Calculated properties

Crystal; Case; Functional; Remark; Result
oxygen vacancy near the a-ZrO₂/a-Al₂O₃ interface; 5.6 Å into the amorphous ZrO2 from interface 2, at a site bonded to 3 Zr; TASK; "one site in one model; a nearby site is lower; a lower state of another sort isn't counted; the defect moves or rebonds away from this site; includes a wider rearrangement of the stack; not converged with the cell's size; a lower structure may be missing; the same calculation in HSE06 missed its lab check"; thermodynamic transition level ε(+2/+1) relative to the valence band maximum of amorphous ZrO₂ 2.56 eV
oxygen vacancy near the a-ZrO₂/a-SiO₂ interface; 0.3 Å into the amorphous ZrO2 from interface 1, at a site bonded to 1 Si + 1 Zr; TASK; "one site in one model; a metastable level in HSE06; the same calculation in HSE06 missed its lab check"; thermodynamic transition level ε(+1/0) relative to the valence band maximum of amorphous ZrO₂ 2.06 eV